* Rb<sub>2</sub>SrMnI<sub>6</sub> (R-3, no. 148): r²SCAN+U+rVV10 iodine electric field gradient (V<sub>zz</sub>) 21.0 ×10²¹ V/m², quadrupole asymmetry parameter for iodine 0.05, absolute value of the nuclear quadrupole coupling constant of iodine 349 MHz, highest-frequency I NQR line 105 MHz
* ordered BaMg<sub>0.25</sub>Zn<sub>0.75</sub> (P4/mmm, no. 123): DFT (r2SCAN) average Bader volume of Ba 32.8 Å^3, average Bader volume of Mg 39.5 Å^3, average Bader volume of Zn 38.7 Å^3
* Ag<sub>5</sub>Au<sub>5</sub>In (P-1, no. 2): DFT (r2SCAN) N(E<sub>F</sub>) 0.27 per eV per atom
* LaCu2Zn5 (Immm): DFT (r2SCAN) n(La 5d) per atom summed over filled states 2.8, La 5d-band center vs. E<sub>F</sub> (occupied states) -2.03 eV, n(La 4f) per atom summed over filled states 0.2, La 4f-band center vs. E<sub>F</sub> (occupied states) -1.58 eV, n(Cu 3d) per atom summed over filled states 9.8, Cu 3d-band center vs. E<sub>F</sub> (occupied states) -3.32 eV
* Mn<sub>3</sub>AlC<sub>2</sub> (P6<sub>3</sub>/mmc, no. 194): DFT (r2SCAN) average Bader volume of Mn 9.9 Å^3, average Bader volume of Al 14.2 Å^3, average Bader volume of C 9.5 Å^3
* K<sub>2</sub>CaNpF<sub>8</sub> (I-4m2, no. 119): r²SCAN+U n(F 2p) per atom summed over filled states 5.6, centroid of the occupied F 2p PDOS (E<sub>VBM</sub> = 0) -3.05 eV
* Co<sub>2</sub>ZnGa (I4/mmm, no. 139): DFT (r2SCAN) quadrupole asymmetry parameter for gallium 0.00, absolute value of the nuclear quadrupole coupling constant of gallium 3.74 MHz, highest-frequency Ga NQR line 1.87 MHz
* Sr<sub>2</sub>Ir<sub>3</sub>AgGe<sub>4</sub> (P-4m2, no. 115): DFT (r2SCAN) n(Ir 5d) per atom summed over filled states 8.2, Ir 5d-band center vs. E<sub>F</sub> (occupied states) -2.75 eV, n(Ag 4d) per atom summed over filled states 9.7, Ag 4d-band center vs. E<sub>F</sub> (occupied states) -5.70 eV, n(Ge 4s) per atom summed over filled states 1.5, Ge 4s-band center vs. E<sub>F</sub> (occupied states) -9.15 eV
* La<sub>6</sub>Pd<sub>2</sub>Sn (Immm, no. 71): DFT (r2SCAN) n(La 5d) per atom summed over filled states 2.1, La 5d-band center vs. E<sub>F</sub> (occupied states) -1.48 eV, n(La 4f) per atom summed over filled states 0.1, La 4f-band center vs. E<sub>F</sub> (occupied states) -1.51 eV, n(Pd 4d) per atom summed over filled states 9.2, Pd 4d-band center vs. E<sub>F</sub> (occupied states) -3.58 eV
* La<sub>4</sub>AsSe<sub>3</sub> (I4/mmm, no. 139): r²SCAN+rVV10 plasma frequency 4.75 eV, rms Fermi velocity ⟨v_F²⟩^(1/2) 7.21 ×10⁵ m/s, λ × ρ<sub>0</sub> 16.1 ×10⁻¹⁶ Ω m², minimum plasma frequency 4.50 eV, maximum plasma frequency 4.87 eV, figure of merit ρλ along the optimal transport axis 15.2 ×10⁻¹⁶ Ω m²
* Cu2Ag3Au8 (P2/m): DFT (r2SCAN) lightness in the CIE L*a*b* color space 86, CIELAB a* (+ red, − green) 5, b* value 14, CIELAB chroma C* 15
* SrCaAsCl (R3m): r²SCAN+rVV10 m* of holes parallel to the (001) plane 1.7 mₑ, c-axis hole effective mass 3.5 mₑ
* BaSr<sub>2</sub> (R-3m, no. 166): DFT (r2SCAN) reflectance at 450 nm 58 %, reflectance at 550 nm 54 %, reflectance at 633 nm 54 %, reflectance at 650 nm 55 %
* GaGeSe<sub>3</sub> (P-31m, no. 162): r²SCAN+rVV10 energy above the convex hull 69 meV/atom, cohesive energy E<sub>c</sub> 3.46 eV atom⁻¹, mass per unit volume 5.30 g/cm^3
* InGe<sub>2</sub>TaO<sub>8</sub> (I-4m2, no. 119): DFT (r2SCAN) absolute value of the nuclear quadrupole coupling constant of tantalum 1036 MHz, highest-frequency Ta NQR line 222 MHz
* Sr<sub>3</sub>Sn<sub>2</sub>Si<sub>2</sub> (Immm, no. 71): DFT (r2SCAN) lightness in the CIE L*a*b* color space 64, CIELAB a* (+ red, − green) 1, b* value -12, CIELAB chroma C* 12